Relaxed structures from a DFT study of a Ga vacancy near the interface of Al2O3 on In0.5Ga0.5As(110)

They can include metastable forms and reference structures, such as a clean host or a free molecule. Learned potentials proposed many of the starting structures, and made any amorphous part.

A periodic cell (Al120As108Ga59H8In48O180, charge -1), relaxed in HSE06:
523
Lattice="11.849 12.4576 0 -11.849 12.4576 0 0.4713 -0.3127 30.4117" pbc="T T T"
As 1.631 4.103 0.181
As -4.481 8.247 0.181
As 1.619 8.2 0.22
As 7.359 8.249 0.199
As 1.617 16.551 0.183
As 1.611 20.66 0.219
As -10.23 12.404 0.335
As 1.606 12.384 0.341
As -4.033 16.591 0.446
As 7.817 16.582 0.419
Ga 3.085 6.157 0.515
Ga 3.07 18.609 0.51
Ga -2.766 14.359 0.649
Ga 9.084 14.352 0.631
Ga -2.941 6.438 0.656
Ga -2.896 10.02 0.714
Ga 8.943 10.025 0.722
Ga -2.943 18.902 0.67
As -4.094 12.269 0.835
As 7.749 12.272 0.845
Ga -9.13 10.266 0.862
Ga 2.714 10.261 0.887
Ga -9.116 14.521 0.903
Ga 2.712 14.505 0.901
H -3.279 12.281 2.114
H 8.563 12.288 2.126
In 0.213 4.098 2.389
In 0.205 16.559 2.394
In -5.79 8.178 2.468
In 0.266 8.188 2.465
In 6.063 8.18 2.492
In -11.697 12.329 2.514
In 0.156 12.324 2.529
In -5.738 16.59 2.513
In 6.106 16.586 2.485
In 0.258 20.652 2.466
As -1.374 2.002 2.643
As 4.436 6.136 2.604
As -1.418 6.17 2.572
As -7.446 10.221 2.642
As -7.395 14.539 2.642
As 4.445 14.539 2.634
As -1.423 18.632 2.586
As 4.432 18.591 2.591
As -1.411 10.209 2.654
As 4.407 10.222 2.661
In -6.01 12.362 2.7
In 5.836 12.366 2.716
As -1.371 14.457 2.654
As -1.417 22.673 2.659
As 1.677 4.074 4.605
Ga -2.832 6.142 4.644
As -4.243 8.194 4.602
As 1.726 8.177 4.647
As 7.604 8.199 4.63
As -10.144 12.353 4.644
As -4.208 16.516 4.643
As 1.67 16.533 4.607
As 7.641 16.518 4.614
As 1.713 20.634 4.647
Ga 3.117 6.108 4.682
Ga -8.797 10.26 4.728
Ga -2.875 10.263 4.667
Ga 3.06 10.263 4.748
Ga 8.972 10.269 4.681
As -4.27 12.351 4.684
As 1.708 12.353 4.658
As 7.577 12.358 4.702
Ga -2.866 14.426 4.673
Ga 8.985 14.43 4.671
Ga -8.799 14.463 4.714
Ga 3.047 14.467 4.711
Ga -2.836 18.601 4.662
Ga 3.107 18.567 4.671
In 0.091 4.038 6.696
As -1.496 6.119 6.731
In -5.825 8.178 6.705
In 0.097 8.194 6.694
In 6.032 8.185 6.746
As -1.503 10.273 6.722
In 0.098 12.348 6.725
In -5.805 16.494 6.741
In 0.077 16.5 6.696
In 6.038 16.5 6.702
As 4.429 18.563 6.746
In 0.074 20.653 6.696
As -1.517 22.739 6.741
In 0.092 24.807 6.712
As -1.51 1.962 6.756
As 4.443 6.105 6.756
As -7.415 10.262 6.77
As 4.444 10.271 6.794
In -5.834 12.351 6.792
In 6.019 12.364 6.82
As -7.428 14.432 6.778
As -1.51 14.413 6.751
As 4.416 14.438 6.775
As -1.515 18.577 6.753
As 1.654 4.035 8.806
Ga -2.86 6.111 8.815
Ga 3.048 6.104 8.802
As -4.236 8.178 8.791
As 1.681 8.188 8.782
As 7.6 8.187 8.846
Ga -8.819 10.244 8.82
Ga -2.876 10.261 8.787
Ga 8.958 10.271 8.819
As -10.177 12.335 8.798
As 1.668 12.332 8.821
Ga -8.823 14.421 8.843
Ga -2.871 14.404 8.847
Ga 3.013 14.424 8.834
As -4.239 16.477 8.842
As 1.63 16.49 8.809
As 7.617 16.491 8.793
Ga -2.884 18.567 8.844
Ga 3.011 18.561 8.78
As 1.641 20.639 8.79
Ga 3.056 10.261 8.855
As -4.249 12.335 8.862
As 7.592 12.353 8.906
Ga 8.978 14.411 8.858
As 4.437 6.093 10.836
In 5.97 16.47 10.832
As 4.381 18.556 10.825
In 0.074 4.005 10.909
As -1.497 6.107 10.9
In -5.853 8.151 10.859
In 0.105 8.201 10.874
As -7.431 10.23 10.867
As -1.537 10.253 10.854
As 4.452 10.255 10.912
In -5.876 12.335 10.929
In 0.077 12.322 10.909
In 11.928 12.319 10.877
As -7.463 14.404 10.921
As -1.543 14.391 10.946
As 4.364 14.412 10.913
In -5.844 16.459 10.928
In 0.027 16.486 10.905
As -1.563 18.562 10.939
In 0.033 20.654 10.874
As -1.561 22.733 10.883
As -1.53 1.939 10.962
In 6.032 8.169 10.968
In 5.993 12.368 11.01
Ga 2.958 18.603 12.843
Ga -2.948 6.057 12.925
Ga 3.087 6.078 12.891
As 1.753 8.184 12.91
Ga -8.771 10.19 12.946
Ga -3.001 10.275 12.857
As -10.112 12.278 12.919
As 7.544 16.451 12.921
As 1.715 4.008 12.955
As -4.298 8.142 12.964
Ga 3.188 10.257 13.038
Ga 8.975 10.268 13.005
As 1.715 12.271 12.966
Ga -8.79 14.381 13.033
Ga -2.943 14.38 13.033
Ga 2.975 14.412 12.983
As 1.637 16.505 12.97
Ga -2.98 18.514 13.018
As 1.578 20.658 12.969
As 7.573 8.175 13.082
As -4.363 12.338 13.051
As 7.527 12.342 13.142
Ga 8.926 14.368 13.061
As -4.351 16.44 13.078
In -0.035 8.139 14.809
As -1.609 10.183 14.828
In 11.78 12.089 14.766
As -1.506 5.977 14.941
In -0.012 12.237 14.922
In 5.795 16.552 14.865
As 4.253 18.624 14.917
In -0.243 20.763 14.926
As 4.375 6.151 14.962
As -7.4 10.246 15.043
As -1.425 14.383 15.012
As -1.356 1.885 15.051
In 0.179 3.974 15.057
In -5.875 8.126 15.073
As 4.286 14.469 15.105
In 0.067 16.514 15.074
As -1.61 18.524 15.06
As 4.588 10.324 15.16
As 9.985 10.295 15.179
As -7.483 14.355 15.193
In -5.929 16.476 15.247
In 6.115 8.172 15.308
In -5.716 12.336 15.36
In 6.14 12.612 15.425
Ga 2.591 6.365 16.646
Ga 2.513 18.777 16.67
Ga -9.115 9.858 16.77
Ga 2.769 9.985 16.794
Ga -2.93 10.152 16.901
As 7.493 16.368 16.874
Ga -2.789 5.924 17.034
As -10.257 12.15 16.955
As 1.636 12.242 16.962
Ga 2.73 14.451 17.043
As -3.953 16.057 17.03
As 1.084 8.213 17.065
Ga -9.111 14.442 17.068
Ga -2.997 18.331 17.128
As 1.039 20.618 17.119
As -4.289 7.938 17.194
As 1.469 4.187 17.328
Ga -2.307 14.105 17.33
As 1.412 16.625 17.336
As -4.065 12.284 17.407
Ga 9.859 14.068 17.439
As 6.865 7.165 17.579
As 7.42 13.999 17.615
H 6.545 16.908 17.903
H -8.32 9.458 18.195
O 3.557 19.089 18.25
O 3.472 6.685 18.301
H 3.421 9.591 18.266
O -1.519 9.97 18.277
O -1.199 22.434 18.267
H -4.66 16.134 18.376
O -1.007 2.831 18.524
O -1.119 15.255 18.464
Al -0.329 23.86 18.496
O -1.903 5.482 18.83
O 10.648 12.896 18.817
O -8.413 13.936 18.899
O 3.356 13.967 18.888
O -1.937 18.004 18.886
O -1.405 12.935 19.003
O -6.859 16.587 19.107
Al -0.602 16.865 19.078
Al -0.474 4.451 19.15
Al -0.871 11.339 19.174
O 4.988 16.539 19.172
Al -9.626 12.593 19.345
Al 2.098 12.604 19.312
Al 3.842 5.394 19.4
Al 3.887 8.009 19.413
Al 3.827 17.817 19.413
Al 3.875 20.451 19.359
Al -4.778 8.45 19.639
Al 7.128 8.596 19.57
O -6.562 9.085 19.595
O 5.234 9.154 19.569
O 8.029 10.112 19.618
O 5.899 11.896 19.57
Al -1.953 21.774 19.649
Al -2.097 9.113 19.732
O -3.777 9.877 19.71
O 0.761 11.173 19.74
O -3.055 7.659 19.843
O 0.911 23.717 19.767
Al -0.701 14.278 19.95
O -2.957 20.336 19.873
Al -0.614 1.768 19.951
Al -7.795 15.224 19.97
Al 3.998 15.182 19.997
O -5.527 11.614 20.102
O 2.805 4.16 20.203
Al -2.849 6.028 20.238
Al 4.861 10.743 20.247
O -8.537 11.273 20.227
O 3.156 11.316 20.238
O 2.811 16.608 20.247
Al -2.848 18.678 20.249
O 1.166 1.386 20.266
O 2.274 8.381 20.307
O 1.081 13.825 20.259
Al -5.563 16.558 20.333
O 2.349 20.854 20.322
O 0.679 5.713 20.378
O 4.54 6.652 20.443
Al -6.896 10.62 20.404
O -5.883 14.823 20.406
Al 6.23 16.532 20.445
O 0.741 18.204 20.447
O 4.577 19.101 20.4
O -4.488 5.403 20.493
Al 1.886 10.11 20.509
O -4.467 17.936 20.549
Al 1.949 22.578 20.545
Al 6.317 13.158 20.598
O -0.574 8.546 20.676
O 5.918 14.846 20.652
O -0.899 16.077 20.733
O -0.451 21.046 20.722
O -0.855 3.606 20.77
O -1.769 10.763 20.752
Al -3.729 11.232 20.764
Al -5.498 13.197 20.762
Al 0.802 7.416 20.856
O 10.101 10.697 20.911
Al 8.421 11.166 20.905
Al 0.856 19.891 20.9
O 8.043 12.928 21.034
O -3.772 13.03 21.109
O -5.08 7.98 21.427
O 6.771 8.025 21.355
Al 1.674 4.656 21.462
Al 5.949 6.431 21.514
Al 1.678 17.122 21.5
Al -5.957 6.424 21.576
O 10.645 13.611 21.606
O -8.264 14.648 21.642
O 3.531 14.572 21.642
O -1.173 13.663 21.674
Al 1.902 1.833 21.793
Al 1.839 14.263 21.777
O -6.421 17.039 21.829
O -2.012 5.942 21.852
O 5.422 17.109 21.901
O -1.994 18.47 21.857
Al -0.655 9.975 21.961
O 5.037 10.269 22.027
O 5.34 12.859 22.023
Al -0.588 22.411 21.998
O 1.192 9.982 22.136
O -6.569 12.915 22.081
Al -1.622 4.214 22.234
O -6.815 10.221 22.164
Al -2.815 13.919 22.232
Al 8.983 13.865 22.167
Al -1.625 16.735 22.209
O 1.278 22.48 22.176
O -4.06 10.53 22.411
O 7.779 10.528 22.444
O 1.182 3.245 22.509
Al 6.475 9.308 22.502
O 1.16 15.691 22.505
Al -5.337 9.279 22.586
O 8.759 15.603 22.574
O -3.076 15.652 22.604
O 2.64 5.486 22.676
O 0.585 7.09 22.676
O 2.639 17.933 22.738
O 0.625 19.581 22.733
O -10.406 13.005 22.939
O 1.413 12.983 22.947
Al 4.889 14.434 22.879
Al -1.199 7.176 22.972
Al 11.49 12.903 23
Al -6.999 14.482 22.968
Al -1.166 19.665 22.99
O 5.214 6.65 23.108
Al -0.377 12.902 23.051
O 5.165 19.149 23.149
O -1.406 8.903 23.179
Al 4.8 11.644 23.185
O -1.345 21.378 23.247
Al 4.351 5.081 23.262
O -0.807 11.266 23.288
O 11.118 11.28 23.34
Al -7.05 11.664 23.264
Al 4.339 17.548 23.339
O -0.696 4.412 23.703
Al 1.977 9.699 23.687
O -2.886 12.945 23.712
O 8.953 12.922 23.668
O -0.694 16.883 23.693
Al 1.998 22.173 23.744
O 2.902 8.219 23.803
Al 1.986 6.654 23.88
O -5.365 14.489 23.874
O 6.481 14.452 23.859
Al 1.988 19.125 23.922
O 2.914 20.692 23.889
Al -3.86 11.434 23.956
Al 7.961 11.43 23.995
O -7.546 15.927 24.002
O 4.319 15.898 23.974
O 6.141 8.782 24.14
O 3.223 10.93 24.092
O 4.125 13.225 24.082
O -7.735 13.257 24.142
Al -4.208 15.818 24.098
Al 7.619 15.782 24.084
O -5.667 8.768 24.217
O -8.624 10.971 24.152
O 6.256 11.711 24.202
O -5.556 11.756 24.215
O -0.656 1.607 24.29
Al 0.497 3.023 24.266
O -0.652 14.055 24.35
Al 0.487 15.486 24.263
Al 4.548 7.689 24.35
Al 2.39 13.049 24.439
Al 4.548 20.157 24.427
Al -9.474 13.031 24.471
O -1.7 6.732 24.599
Al -1.111 10.064 24.588
O 6.949 17.233 24.637
O -1.693 19.19 24.607
Al -1.083 22.547 24.625
O -4.897 17.252 24.65
O 2.083 2.257 24.936
O 3.626 6.064 24.862
O 0.719 9.721 24.895
O 2.089 14.722 24.923
O 3.643 18.515 24.918
O -2.958 10.322 24.962
O 8.91 10.334 24.977
O 0.747 22.2 24.954
Al -0.585 5.363 25.235
Al -5.772 13.227 25.244
Al 6.019 13.184 25.214
Al -2.311 13.791 25.22
Al 9.548 13.777 25.169
Al -0.586 17.828 25.238
O -2.997 15.427 25.346
O 8.846 15.403 25.316
O 0.935 6.422 25.364
O 0.94 18.882 25.398
Al -8.13 15.272 25.526
Al 3.722 15.283 25.505
O 0.268 3.863 25.828
O 0.267 16.327 25.824
Al -5.261 8.523 25.926
Al 6.571 8.537 25.853
Al 3.333 11.036 25.925
O 7.736 12.948 25.912
Al -8.511 11.06 25.998
O -9.762 12.306 26.049
O 2.09 12.293 26.001
O -4.089 12.993 25.955
O -4.298 19.503 26.044
O -4.292 7.023 26.071
Al -2.543 7.049 26.136
O -6.992 8.194 26.148
O 4.841 8.194 26.079
Al -2.547 19.51 26.133
O -6.904 11.45 26.33
O 4.919 11.468 26.308
O -6.812 14.289 26.317
O 5.01 14.272 26.294
Al -4.977 17.806 26.279
Al 6.878 17.782 26.272
O -1.049 10.323 26.368
O -1.047 22.778 26.413
Al 3.808 5.643 26.589
Al 3.817 18.091 26.644
O 3.021 4.015 26.691
O -1.612 5.671 26.737
O 3.024 16.466 26.698
O -1.619 18.129 26.746
O 2.539 9.728 26.795
Al 0.68 9.96 26.751
Al -2.834 10.119 26.783
Al 9.003 10.107 26.786
O 10.131 13.9 26.823
Al 0.687 22.422 26.795
O -4.674 9.834 26.941
O 7.153 9.834 26.895
O -1.732 13.914 26.869
O 2.552 22.199 26.86
O 5.39 5.477 27.057
Al 1.209 6.832 27.114
Al 9.014 15.516 27.118
O 5.408 17.909 27.076
Al 1.216 19.293 27.142
Al 1.353 3.687 27.21
Al -2.84 15.543 27.151
Al 1.352 16.145 27.204
O -2.37 8.383 27.269
O -2.381 20.834 27.28
O 2.924 6.985 27.4
O 2.933 19.443 27.441
Al 3.767 8.583 27.469
O -4.102 16.794 27.479
O 7.762 16.771 27.455
Al 3.773 21.049 27.532
O 0.331 8.289 27.57
O 0.332 20.745 27.598
Al -6.064 10.745 27.701
Al 5.764 10.738 27.665
Al -3.897 12.829 27.716
Al 7.921 12.807 27.677
O 0.968 2.005 27.805
Al -10.062 12.812 27.814
Al 1.782 12.812 27.758
O 0.963 14.461 27.788
O 0.777 5.281 27.924
O 0.529 11.49 27.931
O 0.779 17.735 27.935
O -2.739 11.499 27.962
O 9.081 11.49 27.96
Al 4.962 13.676 28.043
O 0.527 23.95 27.963
Al -6.866 13.684 28.065
Al -0.745 1.871 28.21
Al -0.739 14.344 28.237
O 8.076 14.449 28.23
O -1.426 3.521 28.284
Al -0.96 5.22 28.322
O 6.293 12.346 28.262
O -5.533 12.358 28.284
O -8.434 13.036 28.268
O 3.39 13.042 28.265
O -3.774 14.476 28.269
O -1.425 15.992 28.312
Al -0.958 17.688 28.331
O -7.064 9.583 28.507
O 4.767 9.569 28.456
Al -1.155 8.261 28.604
Al -1.166 20.72 28.613
Al -1.091 11.501 28.768
Al 10.734 11.493 28.755
Al -4.875 15.796 28.843
Al 6.981 15.774 28.814
O -6.392 15.047 28.996
O 5.461 15.035 28.967
O -1.317 6.608 29.33
O -1.32 19.07 29.345
O -1.25 9.826 29.47
O -1.13 13.187 29.49
O 10.7 13.185 29.471
O -1.268 22.285 29.476
H 4.627 5.85 29.774
H 4.604 18.303 29.761
